Formula  Symmetry  System  measured  Method  Remark  Result
rhombohedral S  R-3  at 1 GPa  S (Fddd) at ambient pressure: band gap = 2.65 eV (298 K)  evGW0@r2SCAN  -  calculated band gap 3.89 eV
Cd3SnSe2Te2  P4mm  -  -  PET-OMat-S (machine-learned potential)  doubtful: it relaxed to a cell whose proportions differ from the given one's by over 8%  enthalpy of formation -0.37 eV/atom
PbHg2Te3  P-3m1  1 GPa  -  DFT (PBEsol)  -  near-Fermi-level density of states (DOS, window half-width ≈ 0.2 eV) 0.348 states/eV per atom
Gd2Ni2In  P4/mbm  -  -  HSEsol  -  calculated band gap 0.00 eV
Ag2ZnSnSe2Te2  C2  -  -  mBJ  -  electron effective mass 0.11 mₑ
Ti2MoGe6  C222  -  -  DFT-LDA  -  calculated band gap 0.00 eV
ScInTe2  P-3m1  -  -  DFT (PBEsol)  -  enthalpy of formation -0.81 eV/atom
FeSbO4  I41md  without spin polarization  -  SCAN  -  near-Fermi-level density of states (DOS, window half-width ≈ 0.4 eV) 0.512 states/eV per atom
ordered W0.5Mo0.5VSe4  Cm  -0.8% isotropic strain within the (100) plane  -  r2SCAN+D3(BJ)  -  length of lattice vector a 12.89 angstrom; cell length b 3.282 angstrom; lattice constant c 11.37 angstrom; D_calc 7.082 g cm⁻³; average nearest-neighbour interatomic distance 2.473 angstrom; shortest V–neighbor distance in the first coordination shell 2.416 angstrom
Ba3N2  P-3m1  -  -  r2SCAN meta-GGA  -  near-Fermi-level density of states (DOS, window half-width ≈ 0.2 eV) 0.630 states/eV per atom
Ti2NbCo3  Amm2  10 GPa  -  DFT (PBEsol)  -  maximum first-shell bond length around titanium 2.832 angstrom; volume change -5.248 %
C22H18O2  P-1  -  -  DD-PBE0  -  calculated Eg^dir 4.450 eV
TiPt2SSe5  P3m1  -  -  v2-sregTM  -  near-Fermi-level density of states (DOS, window half-width ≈ 0.2 eV) 0.158 states/eV per atom
Ag2Mo2O7  P-1  +1% biaxial strain in the (100) plane  -  HSE06 hybrid DFT  -  electron effective mass 2.16 mₑ
HfZrGeO6  I4mm  -  -  HSE06 hybrid DFT  -  calculated band gap 1.19 eV
ordered Rb0.5Na2.5As  Immm  -  -  DFT (PBEsol)  -  length of lattice vector a 4.957 angstrom; cell length b 8.933 angstrom; lattice constant c 11.31 angstrom; D_calc 2.322 g cm⁻³; average nearest-neighbour interatomic distance 3.009 angstrom